PBEsol on HSE06 geometries gives C on Si's site next to interstitial C in diamond cubic Si in Fd-3m (charge 0, spin 1, about D2d symmetry, nucleus: Si with 4 Si at 2.35 Å, 5.49 Å from the atom with the most spin, mean of 8 alike) (remark: the isotropic part lacks core polarization) a Fermi-contact hyperfine coupling a for silicon-29 of -7.75 MHz and an anisotropic ²⁹Si hyperfine constant b (A∥ = a + 2b) of -0.51 MHz. PBEsol on HSE06 geometries predicts that a complex of O at an interstitial site and N at an interstitial site in 4H-silicon carbide (4H polytype, charge 0, spin 1/2, about Cs symmetry, nucleus: Si with 1 O at 1.81 Å, 1 N at 1.83 Å and 3 C at 1.88 to 1.92 Å, 1.83 Å from the atom with the most spin) (remark: this charge is never the stable one; the isotropic part lacks core polarization) has a Fermi-contact hyperfine coupling a for silicon-29 of 12.8 MHz and an anisotropic ²⁹Si hyperfine constant b (A∥ = a + 2b) of 0.25 MHz. PBEsol on HSE06 geometries predicts that a complex of a N-for-O substitution and an As-for-Si substitution in α-quartz silicon dioxide (charge -1, spin 1/2, about C1 symmetry, nucleus: Si with 4 O at 1.61 to 1.62 Å, 3.14 Å from the atom with the most spin) (remark: this charge is never the stable one; the isotropic part lacks core polarization) has a Fermi-contact hyperfine coupling a for silicon-29 of -29.9 MHz and an anisotropic ²⁹Si hyperfine constant b (A∥ = a + 2b) of -1.42 MHz.